Calculations on a neutral Co vacancy (site 1 of 4) in ordered Ta<sub>0.25</sub>Nb<sub>0.75</sub>Co<sub>2</sub> [P3m1] (36-atom supercell, elemental reference states) with PET-OMat-S (machine-learned potential) yield an E<sub>f</sub> of 1.96 eV. With rev-vdW-DF2, we obtain for a neutral Sc vacancy in L12 scandium trialuminide (Sc-rich case, periodic cell with 32 atoms) (remark: doubtful: it includes the strain energy of another functional's geometry) an E<sub>f</sub> of 2.37 eV. With OFR2, we obtain for a neutral Cu vacancy in ScCu2Al3 [P6/mmm] (36-atom cell, from the pure elements) (remark: doubtful: it includes the strain energy of another functional's geometry) an E<sub>f</sub> of 0.74 eV. With r2SCAN+SOC, we obtain for the neutral Hf self-interstitial in Ca2 Ga3 Hf1 Pt4 [P-4m2] (30-atom supercell, elemental reference states) (remark: doubtful: it includes the strain energy of another functional's geometry) an E<sub>f</sub> of 2.63 eV. Calculations on a neutral As vacancy (site 1 of 2) in Al2 As1 Ga1 N2 [P1] (24-atom supercell, elemental reference states) with HSE (remark: doubtful: it includes the strain energy of another functional's geometry) yield an E<sub>f</sub> of 1.66 eV. Calculations on a neutral Ru vacancy (site 2 of 4) in Co3 Ni1 Ru2 [Pm] (36-atom supercell, elemental reference states) with r2SCAN+rVV10 (remark: doubtful: it includes the strain energy of another functional's geometry) yield an E<sub>f</sub> of 1.86 eV. Calculations on a neutral S-on-As antisite in As1 K1 S3 [P2<sub>1</sub>] (30-atom supercell, elemental reference states) with GGA-PBEsol yield an E<sub>f</sub> of 1.11 eV. With SCAN+rVV10, we obtain for a neutral F vacancy (site 2 of 2) in Cs1 F4 H4 Mn1 O2 [C2/c] (24-atom supercell, elemental reference states) (remark: doubtful: it includes the strain energy of another functional's geometry) an E<sub>f</sub> of 3.85 eV.